Calculated properties

With r²SCAN + T-matrix and Boltzmann transport, we obtain for a cobalt-for-gallium substitution (Co_Ga) in wurtzite gallium nitride in P6₃mc (q = +2, defect density 1×10²⁰ cm⁻³, RTA at 300 K, without phonon-carrier scattering) (remark: this method missed its lab check on dopants that give free carriers; the defect's scattering is probably a little low; the change in the bonds probably reaches beyond the atoms calculated) a phonon frequency (below which 50% of the heat is carried) of 2.3 THz and a phonon mean free path (below which 50% of the heat is carried) of 860 nm.

With harmonic transition-state theory on rev-vdW-DF2, we obtain for the reaction SiBrCl* → SiBr* + Cl* on Si-terminated ZrSi2(021) (axes c < a < b) (remark: this method missed its lab check on barriers; the saddle is mainly another motion than the bond's breaking) a log10 of the forward rate constant in s⁻¹ (200 °C) of 10.0, a log10 of the forward rate constant in s⁻¹ (300 °C) of 10.4, a log10 of the forward rate constant in s⁻¹ (400 °C) of 10.6 and a log10 of the backward rate constant in s⁻¹ (300 °C, per site at unit coverages) of 2.9.

With r²SCAN+rVV10 on rescaled rev-vdW-DF2 geometries, we obtain for one scandium atom incorporated on the cobalt sublattice of CoSi at 3.0 Å below the Co/Si-terminated (100) face (remark: the same calculation in rev-vdW-DF2 missed its lab check on pure metals; the slab may have a lower magnetic state) a segregation energy (from the like site 4.3 Å deep, negative if this site is favored) of -1.01 eV.

With hybrid DFT (HSE06), we obtain for a nitrogen-for-oxygen substitution (N_O) in rhombohedral barium titanate (remark: the host's gap is unsure; not checked against measurements) a transition level above valence band (+4/+3) of 1.19 eV, a transition level below conduction band (+4/+3) of 2.97 eV, a transition level above valence band (+3/+2) of 1.77 eV, a transition level below conduction band (+3/+2) of 2.39 eV, a transition level above valence band (+2/-1) of 1.78 eV and a transition level below conduction band (+2/-1) of 2.37 eV.

With LAK on r²SCAN geometries, we obtain for an O atom (bonded to 3 Ga; 2.45 Å from the defect) at interstitial H (charge -1; as a hydroxyl; nearest metals Ga at 2.4 Å, Ga at 2.5 Å, Ga at 2.5 Å, Ga at 2.7 Å and Ga at 2.8 Å) in amorphous oxide of In and Ga in the atomic ratio 1:5 (remark: such values missed their lab check; a learned potential made the glass; metals trap two of the electrons, and in HSE06 such forms are almost never as stable as charge +1) a quadrupole coupling C_Q of ¹⁷O of 5.30 MHz.

Calculations on rock salt Zn0.67Mg0.33O with Ge on 4.17% of the cation sites and compensating vacancies on 4.17% of the cation sites (stress-free, one quasi-random Zn28Mg16Ge2O48 cell) with DFT (LDA) (remark: the same calculation in r2SCAN+rVV10 missed its lab check) yield an energy relative to the wurtzite phase of -20.0 meV per formula unit.

With DFT (r2SCAN), we obtain for polar orthorhombic (Pca21) HfO2 with N on 1.56% of the anion sites and F on 1.56% of the anion sites (stress-free, Hf32O62NF cell, uniform polarization reversal with oxygen crossing the cation planes, through Pbcm) (remark: not checked against measurements) a switching barrier of 176.3 meV per formula unit, an energy of the reversed state relative to the start, with the dopants left in place of 3.4 meV per formula unit and a spontaneous polarization (half the charge switched along c) of 68.5 μC/cm².

With harmonic transition-state theory on r²SCAN+rVV10//rev-vdW-DF2, we obtain for the reaction Al(dmap)(CH3)2* → Al(CH3)2* + dmap* on Ni(111) (dmap: 1-dimethylamino-2-propoxide) (remark: the same calculation in rev-vdW-DF2 missed its lab check on barriers; only an estimate, as no saddle converged; further bonds break past the saddle) a log10 of the backward rate constant in s⁻¹ (300 °C, per site at unit coverages) of 1.2 and a log10 of the reaction probability per collision from the gas (300 °C) of -1.6.

With r²SCAN with HSE06 band edges, we obtain for a boron-for-sulfur substitution (B_S) in cubic zinc sulfide (remark: such peaks were too low in GaN) an emission peak if radiative (electron capture at charge 0) of 1.22 eV.

With harmonic transition-state theory on r²SCAN+rVV10//rev-vdW-DF2, we obtain for the reaction Ir(hfac)(CO)2* → Ir(CO)2* + hfac* on Ir(111) precovered with 5.6 CO per nm² (1.61 nm² cell, hfac: hexafluoroacetylacetonate) (remark: the same calculation in rev-vdW-DF2 missed its lab check on clean surfaces' barriers; DFT didn't follow the whole path; may be too fast, as any rise to the separated fragments isn't counted) a log10 of the forward rate constant in s⁻¹ (200 °C) of 6.9, a log10 of the forward rate constant in s⁻¹ (300 °C) of 8.0, a log10 of the forward rate constant in s⁻¹ (400 °C) of 8.7 and a log10 of the reaction probability per collision from the gas (300 °C, if the layer doesn't block it) of 0.0.

Calculations on MoF₅* → MoF₄* + F* over Si-terminated Mo₃Si(110) in the presence of 5.9 CH₃ per nm² (lateral cell area: 1.35 nm²) with optB88-vdW//rev-vdW-DF2 (remark: the same calculation in rev-vdW-DF2 missed its lab check on clean surfaces' barriers; the surface itself rearranges; the layer rearranges into a higher form than its reference, and a lower one may exist; further bonds break past the saddle) yield an energy of the transition state relative to the gas-phase reactant of -1.77 eV and an energy of the transition state less that on the clean surface, both relative to the gas of 0.93 eV.

With RPBE on r²SCAN geometries, we obtain for Ta on Al's site in AuAl2 in Fm-3m (rich limits set by the pure elements or spontaneous vacancies, ignoring other compounds) (remark: not checked against measurements) a solution energy (Au-rich, Ta from bulk Ta) of 1.30 eV and a solution energy (Al-rich, Ta from bulk Ta) of 1.93 eV.

With CCSD(T)//ωB97X-D3(BJ), we obtain for the gas-phase dissociative ionization e⁻ + FeF2(CO)2 → FeF(CO)2 + F⁺ + 2 e⁻ (remark: not checked against measurements; a ground state's spin is unsure; spin-contaminated) a thermochemical threshold energy at 0 K of 22.12 eV.

Calculations on an ordered monolayer of the carboxylic acid C5H10O2 (R-COOH → RCOO* + ½ H2, R = butyl) on bare WC(0001), ending in W (5.47 molecules per nm², 2 per cell) with rev-vdW-DF2 (remark: not checked against measurements) yield a work function of the uncoated surface of 5.13 eV.

With harmonic transition-state theory on RPBE//rev-vdW-DF2, we obtain for the reaction AlH(EtCp)* → Al(EtCp)* + H* on Al/Ru-terminated RuAl(110) (remark: no saddle, as the path falls straight to the products) a log10 of the backward rate constant in s⁻¹ (300 °C, per site at unit coverages) of 6.0.

Calculations on gaseous LaH(NEtMe)2 (name: bis(ethylmethylamido)hydridolanthanum) with r²SCAN-D4//ωB97X-D3(BJ) (remark: not checked against measurements) yield a vertical ionization energy of 6.81 eV, an adiabatic ionization energy of 6.47 eV, a vertical electron affinity of 0.43 eV, an adiabatic electron affinity of 0.51 eV and an anion vertical detachment energy of 0.62 eV.

Calculations on a free-standing 1.17 nm thick (110) film of Nb in Im-3m (5 atomic layers, with 6.4 O atoms/nm² adsorbed in an ordered layer on the top face, 300 K, current along [1-1-1]) with DFT (r2SCAN) (remark: not checked against measurements) yield a ballistic conductance per width of 16.2 G₀/nm, a ballistic conductance per cross-sectional area of 1.07 ×10¹⁵ S/m², a ratio to the bulk's ballistic conductance per area of 0.577, a ratio to the bulk's conductivity (at the same constant relaxation time) of 0.349 and a ratio to the clean film's ballistic conductance (along the same crystal direction) of 0.781.

Calculations on the reaction Sn-O + NH3 → Sn-NH2 + H-O of one molecule with one Sn-O bond in amorphous SnO2 (mean over 3 typical bonds) with rev-vdW-DF2 on r²SCAN+rVV10 geometries (remark: the same calculation in r2SCAN+rVV10 missed its lab check on reaction energies; a learned potential made the glass; the search is unsure in glasses with a metal; at some sites the attacked bond doesn't fully break; at some sites it includes a lasting rearrangement of the glass) yield a reaction energy (from the free gas and the empty glass, negative if favourable) of 2.34 eV.

Calculations on the reaction Ni(acac)2* → Ni(acac)* + acac* on Ni/Si-terminated NiSi(111) precovered with 3.9 CH3 per nm² (1.54 nm² cell, acac: acetylacetonate) with optB88-vdW//rev-vdW-DF2 (remark: the same calculation in rev-vdW-DF2 missed its lab check on clean surfaces' barriers; the path may rise further; a lower path may have been missed; any barrier to entering the layer is left out; only an estimate, as no saddle converged; DFT didn't follow the whole path) yield an energy of the transition state relative to the gas-phase reactant of -1.26 eV.

With DFT (r2SCAN), we obtain for an In atom (bonded to 5 O; 3.90 Å from the defect) at interstitial H (charge -1; as H on metal; nearest metals Zn at 1.6 Å, In at 1.9 Å, In at 3.0 Å, In at 3.4 Å and In at 3.5 Å) in non-crystalline In–Ga–Zn oxide with [In]:[Ga]:[Zn] = 3:1:1 (remark: such values missed their lab check, which had only other elements; a learned potential made the glass; usually not the lowest form at this charge) a quadrupole coupling C_Q of ¹¹⁵In of 196 MHz and a field-gradient asymmetry η of 0.56.

With HSE06-D3(BJ) on r²SCAN+rVV10 geometries, we obtain for an AbC BcA-stacked parallel bilayer of CdI₂-structured ZnBr₂ on SnSe₂ (stacking written from the bottom layer up, anion sites capitalized, lattice mismatch fully accommodated by strain) (remark: not checked against measurements; sensitive to the layer spacing, which this method didn't relax) an energy relative to AbC AbC stacking of 7.45 meV per unit cell.

With rev-vdW-DF2//r²SCAN+rVV10, we obtain for the reaction O-Ta(OEt)4* + H2O → O-Ta(OH)(OEt)3* + EtOH (co-reactant's ligand exchange; following O-H* + Ta(OEt)5 → O-Ta(OEt)4* + EtOH; the grafted Ta is bonded to one O and one OH of the surface) on (101) face of α-cristobalite (SiO₂) bearing 4.9 single silanols (≡Si–OH) per square nanometre (lateral cell size 1.63 nm²) (remark: r2SCAN+rVV10 missed its lab check on barriers) an activation barrier (from the adsorbed state) of 0.30 eV, a transition-state energy (relative to the separated reactants) of -0.52 eV and a reverse barrier (from the adsorbed products) of 0.02 eV.

Calculations on a C atom (bonded to H and 2 C, and to Mg of the surface) of intact adsorbed hexafluoroacetylacetone (enol) on clean (100)-oriented MgO surface (adsorbed at an areal density of 0.71/nm²) with r²SCAN+rVV10 (remark: at best metastable, as a reacted form is lower; a bond of the surface opens) yield a bond length C-H of 1.08 Å, a shortest bond length C-C of 1.38 Å, a longest bond length C-C of 1.50 Å, a bond length C-Mg (to the surface) of 2.39 Å and a height above the adsorbate-free surface's top heavy atom of 2.3 Å.

With LAK on r²SCAN geometries, we obtain for an O vacancy with one H 4.0 Å away (charge 0; as H on metal; the missing O was bonded to 1 Ga and 3 Zn; the metals nearest to the vacant site are Zn at 1.6 Å, Zn at 1.7 Å, Zn at 1.8 Å, Zn at 3.5 Å and Zn at 3.5 Å) in amorphous In-Ga-Zn oxide (In:Ga:Zn = 1:3:6) (remark: not checked against measurements; a learned potential made the glass; this form is never the stable one in HSE06) a standard deviation of the whole ESR pattern from In, Ga and H hyperfine splittings of 4.5 mT, a standard deviation of the whole ESR pattern from In, Ga and H hyperfine splittings (without the nucleus that adds most) of 2.4 mT and a participation ratio of the spin (as a share of a cell of about 150 atoms) of 0.046.

Calculations on Zn₂SnO₄ (P₄₁₂₂), with 12.5% of Sn replaced by Zr (1.5 × 10^21 cm^-3) (periodic dopants in the neutral charge state, lattice vectors of the r2SCAN-relaxed undoped host, spin-orbit effects omitted) with DFT (r2SCAN) (remark: not checked against measurements) yield a mean energy of the Zr d level in the conduction band (above the valence band edge) of 5.18 eV, a bottom of the Zr d level in the conduction band (above the valence band edge) of 4.64 eV, a top of the Zr d level in the conduction band (above the valence band edge) of 5.57 eV, a filling of the Zr d level in the conduction band of 0.0 % and a share on Zr of the Zr d level in the conduction band of 56 %.

With DD-RSH-CAM, we obtain for a strontium-for-aluminum substitution (Sr_Al) in YAl₃N₄ in Cm (chemically ordered alloy, 2a site, 4 N neighbors, mean bond length 1.96 Å) (remark: a lower state may be missing; this method missed its lab check on levels) an emission width at 300 K (electron capture at charge 0) of 0.76 eV.

With DD-PBE0 on HSE06 geometries, we obtain for Al on In's site next to N on O's site in bixbyite In2O3 in Ia-3 (charge +2, spin 1/2, on the In site with 6 O at a mean 2.19 Å, about C1 symmetry) a net spin on all the Al atoms of 0.00 electrons, a net spin on all the In atoms of 0.02 electrons, a net spin on all the N atoms of 0.71 electrons and a net spin on all the O atoms of 0.27 electrons.

With transition-state theory with Eckart tunneling on ωB97M-V//ωB97X-D3(BJ), we obtain for the gas-phase proton-transfer reaction AlCl₃ + PH₃ → Al(PH₂)Cl₂ + HCl (remark: this method missed its lab check on rates) a log10 of the rate constant in cm³ molecule⁻¹ s⁻¹ (100 °C, high-pressure limit) of -26.8, a log10 of the rate constant in cm³ molecule⁻¹ s⁻¹ (200 °C, high-pressure limit) of -23.9, a log10 of the rate constant in cm³ molecule⁻¹ s⁻¹ (300 °C, high-pressure limit) of -21.9 and a log10 of the rate constant in cm³ molecule⁻¹ s⁻¹ (400 °C, high-pressure limit) of -20.5.

Calculations on the gas-phase dissociation HfMe(NMe2)2⁺ → HfMe(NMe2) + NMe2⁺ (rearranged) with ωB97M-V//ωB97X-D3(BJ) (remark: not checked against measurements; the spin-orbit correction may lower a closed shell slightly too much) yield a dissociation energy at 0 K of 3.99 eV.

Calculations on the elementary step SiH₂I₂* → SiHI₂* + H* on tetragonal MoSi₂(112) (Si termination) with N(CH₃)₂ pre-adsorbed at 4.0 per nm² (lateral cell area: 1.24 nm²) with harmonic transition-state theory on optB88-vdW//rev-vdW-DF2 (remark: the same calculation in rev-vdW-DF2 missed its lab check on clean surfaces' barriers) yield a log10 of the forward rate constant in s⁻¹ (200 °C) of 2.3, a log10 of the forward rate constant in s⁻¹ (300 °C) of 4.0, a log10 of the forward rate constant in s⁻¹ (400 °C) of 5.2 and a log10 of the reaction probability per collision from the gas (300 °C, if the layer doesn't block it) of -8.2.

Calculations on the gas-phase dissociative electron attachment e⁻ + VCl3(NHtBu) → VCl2(NHtBu) + Cl⁻ with PBE0-D3(BJ)//ωB97X-D3(BJ) (remark: not checked against measurements) yield a thermochemical threshold energy at 0 K of -0.19 eV.

With HSE06 ΔSCF on r²SCAN geometries, we obtain for the complex formed by a calcium-for-aluminum substitution and a fluorine-for-oxygen substitution (Ca_Al–F_O) in α-alumina in R3̄c (charge -2, atom: Ca with 5 O at 2.11 to 2.42 Å and 1 F at 2.18 Å, part of the defect) (remark: such values missed their lab check, which had only other elements) a core-level Ca 2p binding-energy shift (relative to Ca on Al's site at charge -1) of -0.69 eV.